GW (G0W0 from r2SCAN) run on orthorhombic MoPO4 [Cmcm] (remark: not the ground state) finished: theoretical largest eigenvalue gap in the neighborhood of the Fermi level = 2.858 eV, theoretical ε(lowest unoccupied) − ε(highest occupied) = 2.858 eV
r2SCAN run on MnCo2Ge [P4/mmm], neutral Co-on-Ge antisite, 32-atom cell, from the pure elements finished: formation enthalpy = 0.40 eV
HSE06 run on monoclinic pentacopper silicide [Cm], Zn replacing Si (Zn_Si), substitution level 1/6 finished: substitutional energy = -0.20 eV
r2SCAN run on TiRh3 [Pm-3m], Ag substituting for Rh, 1 in 24 finished: density of electronic states g(E) within roughly 0.4 eV on either side of the Fermi level = 0.814 states/eV per atom
GAM run on hexagonal SnZnBa [P63/mmc], (11-20) surface, 7.0-Å-thick slab finished: density of electronic states g(E) within roughly 0.2 eV on either side of the Fermi level = 0.691 states/eV per atom
PBEsol run on monoclinic ScYLa2O6 [P21/c] finished: electron effective mass = 1.49 m_e
SG4 run on monoclinic MoNb2TaGe8 [Pm], neutral Ge vacancy defect (Vac_Ge) (site 8 of 8), 24-atom simulation cell finished: density of electronic states g(E) within roughly 0.4 eV on either side of the Fermi level = 0.546 states/eV per atom
r2SCAN run on orthorhombic VTi3N4 [Cmmm] finished: density of electronic states g(E) within roughly 0.4 eV on either side of the Fermi level = 0.485 states/eV per atom
HISS run on orthorhombic K3H2F [Immm], (100) surface, 5.8-Å-thick slab finished: CBM depth below vacuum = 0.63 eV
PBEsol run on monoclinic InPdBa [C2/m], (110) surface, 8.8-Å-thick slab finished: density of electronic states g(E) within roughly 0.2 eV on either side of the Fermi level = 0.726 states/eV per atom
v2-sregTM run on VCrIrSi [F-43m], (110) surface, 8.2 Å film (remark: doubtful) finished: vacuum work function = 4.78 eV
PBEsol0 run on orthorhombic iron dititanate [Cmcm] finished: theoretical ε(lowest unoccupied) − ε(highest occupied) = 2.403 eV, maximum local spin moment = 3.529 μB
PBEsol run on Sc3TiN4 [Cmmm], neutral N vacancy (next to 4 Sc and 2 Ti), 32-atom cell, from the pure elements finished: formation enthalpy = 3.66 eV
LDA run on trigonal InKBr3 [P-3] finished: theoretical largest eigenvalue gap in the neighborhood of the Fermi level = 2.195 eV, theoretical ε(lowest unoccupied) − ε(highest occupied) = 2.195 eV
rVV10 run on tetragonal BiYO2I2 [P4mm], atomically thin sheet, 2 monolayers (remark: doubtful) finished: CBM depth below vacuum = 4.75 eV
PET-OMAD-S (machine-learned potential) run on orthorhombic Cu2BSe3 [Cmc21] finished: mean atomic volume = 17.6 Å³ per atom
PBEsol run on TaMo2B2 [P4/mbm], (100) surface, 12.1 Å film finished: density of electronic states g(E) within roughly 0.2 eV on either side of the Fermi level = 0.489 states/eV per atom
r2SCAN+D3(BJ)-ATM run on CaCu2AlS4 [I-42m] finished: density of electronic states g(E) within roughly 0.4 eV on either side of the Fermi level = 0.345 states/eV per atom
PBEsol+D3(BJ) run on monoclinic CuBSSe [Cc] finished: hole effective mass (harmonic mean over directions) = 0.406 m_e
LDA run on Zr10MnSb5 [C2], neutral Zr vacancy (15-fold site), 32-atom cell finished: density of electronic states g(E) within roughly 0.4 eV on either side of the Fermi level = 0.929 states/eV per atom, spin polarization near the Fermi level = -1.57 %, net spin magnetic moment per cell = 5.415 μB, maximum local spin moment = 3.262 μB
r2SCAN run on RuCoNi [Pmm2] finished: magnetic moment = 0.85 μ_B/atom
OFR2 run on SnGe5 [P63mc], Bi substituting for Ge (site 4 of 5), 1 in 40 (remark: doubtful: it includes the strain energy of another functional's geometry) finished: substitutional energy = 0.83 eV
HSEsol run on orthorhombic SnVW2S8 [Imm2] finished: density of electronic states g(E) within roughly 0.4 eV on either side of the Fermi level = 0.137 states/eV per atom, spin polarization near the Fermi level = 36.59 %, maximum local spin moment = 1.275 μB
r2SCAN run on UOs2 [P63/mmc], (10-10) surface, 9.3 Å film finished: vacuum work function = 3.95 eV
EAM (force field) run on tetragonal AlAg3Cu2Co2 [P4mm] (remark: doubtful: it relaxed to a cell whose proportions differ from the given one's by over 8%) finished: isotropic aggregate V_S = 2.202 km s⁻¹, θ_D from the mean sound velocity = 302.6 K
r2SCAN+D3(BJ) run on Hf4TaSSe9 [P1], neutral Se vacancy (site 2 of 9), 30-atom cell finished: density of electronic states g(E) within roughly 0.4 eV on either side of the Fermi level = 0.312 states/eV per atom
HSE06 run on ZnSnSeTe, neutral Sn on the Zn site (Sn_Zn) in a sheet, 36-atom simulation cell (remark: doubtful) finished: CBM depth below vacuum = 4.47 eV
SevenNet-0+D3(BJ) (machine-learned potential) run on trigonal Sn2ZrS3Se3 [P3m1], As replacing S (As_S) (site 3 of 3), substitution level 1/12 finished: substitutional energy = 1.03 eV
r2SCAN run on Y6PtIn2 [P-62m], Zr substituting for Y (14-fold site), 1 in 18 finished: density of electronic states g(E) within roughly 0.4 eV on either side of the Fermi level = 1.205 states/eV per atom
PBEsol run on CaPd2PAs [I4mm], Bi substituting for As, 1 in 9 finished: substitutional energy = 1.12 eV
PBEsol run on La3PSe2 [C2/m], (010) surface, 19.1 Å film finished: density of electronic states g(E) within roughly 0.2 eV on either side of the Fermi level = 0.488 states/eV per atom
rVV10 run on monoclinic Nb2HfSe6 [C2/m], atomically thin sheet, 2 monolayers finished: vacuum work function = 5.31 eV